bare Rh(111) surface, C atom (bonded to H, 2 C and Ru; one of 4 alike) of intact adsorbed Ru(EtCp)2, adsorption density 1.01 nm⁻² by r²SCAN+rVV10 (remark: partly dissociated, with a bond stretched by over 18%) → d_C-H 1.08 Å, d(C–C) 1.43 Å, d_C-Ru 2.17 Å, height relative to the topmost heavy atom of the surface before adsorption 3.7 Å
GaN in the flat-layer P6_3/mmc-type hexagonal structure (planarity imposed), with Zn on 12.5% and Ge on 12.5% of cation sites, zero stress, one Ga36Zn6Ge6N48 special quasirandom structure (SQS) by r²SCAN+rVV10 → mean q_B(Ga) 1.70 e, mean q_B(Ge) 2.11 e, mean q_B(Zn) 1.15 e, mean q_B(N) -1.68 e
clean monoclinic ZrO2(001) surface, etch step *ZrBr + HBr(g) → *ZrBr-Br + H (on 1 O), where Br is shared with Zr (HBr splitting its H-Br bond; once the site has reacted with 1 HBr), computational cell spanning 1.07 nm² in the surface plane by rev-vdW-DF2//r²SCAN+rVV10 (remark: not checked against measurements; the surface is metastable, as it has a lower form) → pre-reaction adsorption energy (negative = favorable) -0.43 eV, energy of reaction (infinitely separated reactants to product) -1.17 eV
reaction of GeH3NH2 with NH3 to form GeH2(NH2)2 and H2 in the gas phase by PW6B95-D3(BJ)//ωB97X-D3(BJ) (remark: the same calculation in ωB97M-V missed its lab check on activation energies) → ΔH‡(298 K) relative to separated reactants on the singlet surface 177.0 kJ/mol
hafnium zirconium oxide (HfZrO4) (Pc, No. 7), Y_Zr–C_O complex, polar orthorhombic phase, Hf and Zr in alternate (001) planes, charge +2, spin 1/2, on the O site with 2 Hf and 2 Zr at a mean 2.19 Å, about C1 symmetry, nucleus: Zr with 6 O at 2.06 to 2.19 Å and 1 C at 2.34 Å, 2.34 Å from the atom with the most spin by r²SCAN on HSE06 geometries → e²qQ/h (⁹¹Zr) 26.5 MHz, N↑ − N↓ in the atom's Voronoi cell 0.069 electrons
amorphous SiO2 surface carrying 4.1 × 10¹⁴ OH/cm², band of the bend of OH bonded to Hf and Si (mixed with the Si-O stretch of O bonded to Hf and Si; the higher in wavenumber of 2 such; one mode per cell) at the reacting site after the step (O)2HfCl2* + H2O → (O)2HfCl(OH)* + HCl (earlier: HfCl4 binds at O-H and loses Cl as HCl, then the grafted group loses Cl as HCl to another O-H), cell covering 1.5 square nanometres by PBEsol (remark: not checked against measurements; one small patch, and a learned potential made the glass; the product may have lower forms) → out-of-plane IR intensity per cell 31 km/mol
non-crystalline Ta2O5 carrying 4.7 OH per nm² of surface, surface Ta atom (bonded to 5 O, and to O of the adsorbate; 1.9 Å below the adsorbate-free surface's top heavy atom) beside intact adsorbed MoO2Cl2, adsorption density 0.79 nm⁻² by PBEsol ΔSCF on r²SCAN+rVV10 geometries (remark: its lab check passed, but had no case like this; one small patch, and a learned potential made the glass; the surface is metastable, as it has a lower form; less sure for a transition metal in a compound) → ΔBE(Ta 4f7/2) vs. the substrate peak -0.02 eV
cubic CaF2, point defect Co_i by r²SCAN with HSE06 band edges (remark: a lower state may be missing; an unsure finite-size correction; such peaks were too low in GaN) → peak photon energy emitted if hole capture by the +1 charge state is radiative 3.23 eV
a-In-Zn-O (cation ratio In:Zn = 5:1), O atom (bonded to 4 In; 3.42 Å from the defect) at an O vacancy holding two H (charge +2; as one H on metal and a hydroxyl; the missing O was bonded to 2 In and 1 Zn; nearest metals Zn at 1.8 Å, In at 2.2 Å, In at 2.5 Å, In at 3.4 Å and In at 3.4 Å) by LAK on r²SCAN geometries (remark: such values missed their lab check; a learned potential made the glass; the sign means little, as η is near 1) → ¹⁷O QCC (C_Q) 1.43 MHz
amorphous In-Zn oxide (In:Zn = 1:2), O atom (neighbours Zn at 1.98 Å (which has 4 O), Zn at 1.99 Å (4 O), Zn at 2.02 Å (4 O), In at 2.15 Å (5 O)), defect-free, quenched sample 4, 1 eV broadening, energy scale calibrated to ZnO's measured peak by r²SCAN with half a core hole (remark: not checked against measurements; a learned potential made the glass) → oxygen K-shell absorption cross-section σ at the spectrum's only peak 1.16 Mb
gaseous SbMe2(iPr), name: isopropyldimethylantimony by G0W0@ωB97X-D3(BJ)//ωB97X-D3(BJ) → binding energy of occupied level 1, counted from the highest, with levels of like energy grouped 8.4 eV
CsCl-type RuAl Σ3 (111)[1-10] symmetric tilt boundary with W replacing Al, GB solute coverage = 1.62 atoms nm⁻² by PBEsol (remark: not checked against measurements; the solute's site lies off the boundary plane) → ΔE_seg, most stable site, referenced to the like site in bulk RuAl (negative for binding) 0.61 eV
clean InP(110) surface after uptake of 4.1 O atoms/nm², reaction 1/2 O2(g) → O(surface), simulation cell with a 1.47 nm² cross-section parallel to the surface by rev-vdW-DF2//r²SCAN+rVV10 (remark: r2SCAN+rVV10 missed its lab check on metals; a rebuilt layer, which a real surface needn't reach) → mean reaction energy between zero coverage and this coverage -2.97 eV, mean ΔE_rxn from 2.0 nm⁻² up to this coverage -3.15 eV
α-AlF3(01-12) at its sixfold site, reaction Al(Me2amd)2* + F* → Al vacancy + AlF(Me2amd)2(g) (Me2amd = N,N'-dimethylacetamidinate) at a top Al atom (originally bonded to 6 F), 1.92 nm² cell by ωB97M-V//r²SCAN+rVV10 (remark: not checked against measurements; a state may be metastable) → ΔE_des of the etch product 5.16 eV
zinc-blende ZnS (F-43m, No. 216), point defect Ag_Zn, energetically preferred configuration in each charge state by DD-r²SCAN (remark: not checked against measurements) → donor level (0/+) above E_v 0.19 eV, dε(+1/0)/dP, referenced to the VBM -11 meV/GPa, pressure coefficient of E_C − ε(+1/0) 72 meV/GPa
pristine Mo(110), gain peak (mostly the twist of CH2 bonded to two Mo and N) in the infrared difference spectrum (after less before, reacting groups only, field normal to the surface, 20 cm-1 line width) of the step NMe2* → MeN=CH2* + H* (earlier: NMe2 is adsorbed alone), cell covering 1.1 square nanometres by r²SCAN+rVV10 (remark: such values missed their lab check in r2SCAN+rVV10; the product may have lower forms) → band position (harmonic approximation) 1045 1/cm
ligand-exchange pathway from WCl5 + GeH4 to WHCl4 + GeH3Cl in the gas phase by ωB97X-D3(BJ) → reaction entropy change ΔS at 298 K and a pressure of 1 bar 35.7 J/(mol K), ΣZPE(products) − ΣZPE(reactants) 4.4 kJ/mol
antipolar orthorhombic (Pbca) ZrO2 with Tb on 18.8% of the cation sites and compensating vacancies on 4.69% of the O sites, stress-free, one quasi-random Zr26Tb6O61 cell by r²SCAN+rVV10 (remark: not checked against measurements; the antipolar phase is strongly distorted; a more distorted form of the stress-free antipolar phase is lower; 4f levels left out) → theoretical bandgap (counting any defect levels) 3.9 eV
bare Cu(111), surface Cu atom (bonded to 9 Cu, and to Cl of the adsorbate; 0.1 Å above the adsorbate-free surface's top heavy atom; one of 3 alike) beside intact adsorbed Al2Cl6, coverage 1.14 per nm² by r²SCAN ΔSCF on r²SCAN+rVV10 geometries (remark: its lab check passed, but had no case like this; partly dissociated, with a bond stretched by over 18%; at best metastable, as a reacted form is lower) → Cu 2p3/2 core-level binding energy relative to E_F (calibrated against one experimental peak) 932.60 eV, ΔBE(Cu 2p3/2) vs. the substrate peak -0.20 eV, initial-state contribution to the Cu 2p3/2 core-level shift relative to the substrate peak -0.33 eV, final-state (screening) contribution to the Cu 2p3/2 binding energy shift from the substrate line 0.13 eV
amorphous Ga-Zn oxide (Ga:Zn = 1:5), O atom (bonded to 1 Ga and 3 Zn; 3.61 Å from the defect) at an O vacancy (charge 0; the missing O was bonded to 1 Ga and 3 Zn; nearest metals Ga at 1.4 Å, Zn at 1.7 Å, Zn at 2.0 Å, Zn at 2.3 Å and Zn at 3.4 Å) by r2SCAN (remark: such values missed their lab check; a learned potential made the glass) → ¹⁷O QCC (C_Q) 1.64 MHz, EFG asymmetry parameter η 0.47
single Co adatom on 3% biaxially tensile-strained Ti(0001) by RPBE (remark: the same calculation in r2SCAN+rVV10 missed its lab check on metal adatoms; the adatom is metastable, as it's lower once it enters or rearranges the surface; functionals disagree on its spin) → E_ads (vs. isolated atom, negative = bound) -4.272 eV
tetragonal PbTiO3, point defect Ru_i by HSE06 (remark: a lower state may be missing; this method missed its lab check on levels) → FWHM at 300 K of the luminescence from electron capture by a centre of charge +2 0.45 eV
ZnO:B (P6_3mc, N_B = 5.9×10²⁰ cm⁻³, substitutional on 1.39% of the Zn sublattice), periodic dopants in the neutral charge state, lattice vectors of the r2SCAN-relaxed undoped host, spin-orbit effects omitted by r2SCAN (remark: the same calculation in HSE06 missed its lab check) → Fermi energy measured from the top of the valence band 2.077 eV, upward shift of the absorption onset energy 0.932 eV, electron optical effective mass 0.398 mₑ, unscreened free-carrier plasma energy 1.43 eV
the reaction Ni(iPr-amd)2* → Ni(CH3CH(CH3)NC(CH2)NCH(CH3)CH3)(iPr-amd)* + H* on Ni/Si-terminated NiSi(111) precovered with 3.9 I per nm², 1.54 nm² cell, iPr-amd: N,N'-diisopropylacetamidinate by optB88-vdW//rev-vdW-DF2 (remark: the same calculation in rev-vdW-DF2 missed its lab check on clean surfaces' barriers; the barrier may be too high, as the path starts above the reactants' lowest state) → barrier height from the adsorbed reactant to the transition state 1.81 eV, transition-state energy relative to the gas-phase reactant 0.01 eV
Cl in place of Co at the CoSi(001) (B20)/Ta(110) (bcc) coincidence interface, 1.15 nm² of interface per solute atom, supercell with 6:15 surface cells, rotation angle 1°, in-plane strains in Ta of 2.7% and -3.2% by r2SCAN (remark: this method missed its lab check; an idealized interface, with no sites tried inside the Ta; r2SCAN probably overstates its magnetism; the host has moments that may be an artifact; the interface was relaxed in a higher electronic state; the conductor would break within itself first) → solute-induced change in the work of separation per solute atom in the Rice-Wang model, solute on the CoSi side after fracture (negative = embrittling) -3.53 eV, W_sep(segregated) − W_sep(clean) per unit area, solute on the CoSi fracture surface -0.49 J/m²
SiH2Cl2 adsorbed on Si-terminated MnP-type RhSi(011) (axes b < a < c) precovered with 4.4 CH2CHCH2 per nm², 1.58 nm² of surface per periodic cell by rev-vdW-DF2 (remark: this method missed its lab check on clean surfaces; an adsorbed state may be short-lived) → ΔE_ads relative to the clean surface (positive = weaker adsorption) 0.10 eV
Ni growth on Ni(111) by thermal ALD from the amidinate Ni(Me-amd)2 and then NH3, doses: 10 Pa for 2 s then 100 Pa for 10 s, with 5 s purges, Me-amd: N,N'-dimethylacetamidinate by a mean-field microkinetic model on r²SCAN+rVV10//rev-vdW-DF2 (worse than guessing on published processes) (remark: this model missed its lab check; the model has no sink for the precursor's carbon, so any that stays limits growth; saturation is unsure, as dense layers rebuild the surface; self-limited growth, with solid C favoured) → net areal density of Ni atoms added per cycle at 300 °C 0.51 atoms/nm²
amorphous phase of InGaZnO4 (3 K/ps quench), O atom (bonded to 2 Ga and 2 Zn; 3.10 Å from the defect) at an O vacancy (charge 0; the missing O was bonded to 2 In and 1 Ga; nearest metals In at 1.4 Å, In at 2.3 Å, Ga at 2.4 Å, In at 3.1 Å and Zn at 3.2 Å) by r2SCAN (remark: not checked against measurements; a learned potential made the glass; with the core hole its sign may differ) → initial-state O 1s binding energy relative to the average for oxygen in the defect-free film 0.47 eV, O 1s binding energy shift without final-state effects, relative to the same atom in the absence of the defect 0.35 eV
4H-SiC (P63mc), Si on C's site next to Si on C's site, 4H polytype, charge +2, Cs symmetry, local vibrational mode: the 2nd highest of 3, mostly of atoms other than the defect's Si, in a phonon gap by r2SCAN (remark: its lab check passed, but had no case like this) → harmonic wavenumber ν̃ 664 1/cm, harmonic frequency with the defect's ²⁸Si replaced by ³⁰Si 662 1/cm
GaN(10-10), with one F on each top Ga and one H on each top N, etch step *GaF + *N + HF(g) + HF(g) → *GaF-F + *N-H + HF(g) (HF splitting its H-F bond over GaF and N, with a second HF as the proton's relay), 0.99 nm² cell by rev-vdW-DF2//r²SCAN+rVV10 (remark: not checked against measurements) → coadsorption energy E_coads of both reactant molecules (negative = bound) -0.95 eV, ΔE (separated reactants → separated products) 0.36 eV, adsorbed product complex energy with respect to the isolated reactants 0.08 eV, E_des of the gaseous product 0.28 eV
a-In-Ga-O (cation ratio In:Ga = 1:5), O atom (bonded to 3 Ga; 2.90 Å from the defect) at an O vacancy holding one H (charge +1; as H on metal; the missing O was bonded to 1 In and 2 Ga; nearest metals Ga at 1.6 Å, Ga at 2.0 Å, In at 2.5 Å, Ga at 3.3 Å and Ga at 3.6 Å) by r2SCAN (remark: not checked against measurements; a learned potential made the glass; without the cell's charged background, about 0.2 eV higher per unit of positive charge; with the core hole its sign may differ) → initial-state O 1s binding energy relative to the average for oxygen in the defect-free film 0.54 eV, O 1s binding energy shift without final-state effects, relative to the same atom in the absence of the defect 0.25 eV
Al2SbAs (P-4m2, No. 115), point defect Na_i, ordered alloy, under the most favorable growth conditions for the defect, Δμ_Na = -0.67 eV relative to the elemental phase by r²SCAN+rVV10 with HSE06 band edges + a hydrogenic model with r²SCAN's band mass (remark: a lower state may be missing; not checked against measurements) → defect formation energy of the 0 charge state for E_F at the valence band edge 1.35 eV